Crystal  Space group  System  Method  net spin moment [μB/atom]
Co-Ni-Cu compound Co$_7$Ni$_2$Cu  #156  at 12 GPa  DFT (r2SCAN)  1.4